Q: What does DFT-LDA give for SrRu2TiO6 in No. 123?
A: The electronic DOS in a window of about ±0.2 eV centered on the Fermi energy is 0.897 states/eV per atom, the spin polarization around the Fermi energy is 5.50 % and the highest spin moment of any atom is 0.632 μB.

Q: What does PBE+D3(BJ) give for ZrCl in No. 186?
A: The calculated density is 5.230 g/cm^3, the average nearest-neighbor distance is 2.588 Å, the lattice constant a is 3.226 Å, the c-axis lattice parameter is 8.925 Å and the shortest Zr–X distance (X any atom) is 2.588 Å.

Q: What does PET-MAD-S 1.6 (machine-learned potential) give for NiSi2 in Fm-3m (remark: without LO-TO splitting)?
A: The highest phonon wavenumber at q = 0 (without LO–TO splitting) is 330 cm^-1.

Task: estimate the PBE+D3(BJ) result for VS2 in No. 164 (+2.4% biaxial strain in the (0001) plane).
Answer: cell volume per atom 16.5 Å3/atom

Task: estimate the GGA-PBEsol result for RbAuSe in No. 63 (+4.5% biaxial strain in the (001) plane) (remark: without LO-TO splitting).
Answer: highest phonon wavenumber at q = 0 (without LO–TO splitting) 237 cm^-1

Task: estimate the rVV10 result for ZrSeTe in No. 186.
Answer: calculated density 5.678 g/cm^3, average nearest-neighbor distance 2.808 Å, lattice constant a 3.851 Å, c-axis lattice parameter 13.56 Å and average of the 6 shortest interatomic distances from the Zr site 2.850 Å

Q: What does PBE+D3(BJ) give for 1T-SnSe2 (+1% uniaxial strain along [1-100])?
A: The lowest ω_opt(Γ) (< 0 if imaginary) is 123.6 cm^-1.

Task: estimate the GGA-PBEsol result for Nd2PdO4 in No. 139.
Answer: calculated density 8.198 g/cm^3, average nearest-neighbor distance 2.174 Å, lattice constant a 3.977 Å, c-axis lattice parameter 11.75 Å and average of the 4 shortest interatomic distances from the Pd site 1.989 Å
As measured, it has a density of 7.654 g/cm³ (X-ray density, X-ray powder diffraction) and a = 4.002, c = 12.44 Å (X-ray powder diffraction).